Task: estimate the DFT-HSE06 result for the (11-20) surface of Al1 I3 O9 (space group P63, No. 173) (terminated by O over IO, a half layer of O, O, 2 I, a half layer of O, O, O and O, from the bulk band edges).
Answer: ionization potential (IP) 9.2 eV

Q: What does DFT-r2SCAN give for the (100) surface of Mg6 O8 Zr1 (space group Fm-3m, No. 225) (terminated by Mg2ZrO4 over O, from the bulk band edges)?
A: The ionization potential (IP) is 5.3 eV.

Q: What does DFT-HSE06 give for the (11-1) surface of Cu1 Ga1 S1 Te1 (space group Cc, No. 9) (terminated by Cu over S, from the bulk band edges)?
A: The ionization potential (IP) is 5.7 eV.

Q: What does DFT-r2SCAN give for the (110) surface of Al2 Cu2 S1 Se3 (space group C2, No. 5) (terminated by Cu over Se, from the bulk band edges)?
A: The ionization potential (IP) is 5.2 eV.

Q: What does DFT-r2SCAN give for the (001) surface of post-perovskite MgGeO3 (space group Cmcm, No. 63) (terminated by a half layer of MgO over O, from the bulk band edges)?
A: The ionization potential (IP) is 9.8 eV.

Q: What does r²SCAN+rVV10 give for the (100) surface of Mg1 Se2 Zn1 (space group P-4m2, No. 115) (terminated by MgSe over ZnSe, from the bulk band edges)?
A: The ionization potential (IP) is 6.0 eV.

Task: estimate the r²SCAN+U result for the (010) surface of Cu1 F6 Mo1 (space group P-1, No. 2) (terminated by F over F and F, from the bulk band edges).
Answer: ionization potential (IP) 7.6 eV

Task: estimate the DFT-r2SCAN result for the (001) surface of La3AlCrS7 (space group P21) (ending in S over S and La, from the bulk band edges).
Answer: ionization potential (IP) 4.6 eV